At the DFT-LDA level, a neutral O-site vacancy (2-fold site) in a sheet of H₄MgO₄Zn (20-atom cell) (remark: doubtful) shows an ionization potential of 4.42 eV.